Calculated properties

PET-OMat-S (machine-learned potential) gives V2MoTe6 (space group P-6m2) (remark: doubtful: it includes the strain energy of another functional's geometry) a heat of formation of -0.30 eV/atom.
PBEsol predicts that Sc3B2N5 (space group I-4m2) has a heat of formation of -1.04 eV/atom.
AM05 gives HfFeRhIn (space group F-43m) a heat of formation of -0.42 eV/atom.
SCAN+rVV10 predicts that Sr2PdLiAs2 (space group Pmma) (remark: doubtful: it includes the strain energy of another functional's geometry) has a heat of formation of -1.08 eV/atom.